DFT results

Within r2SCAN, PtInBi in F4̄3m, cubic is found to have an elastic constant C11 of 134 GPa, an elastic constant C12 of 76.3 GPa and an elastic constant C44 of 18.3 GPa.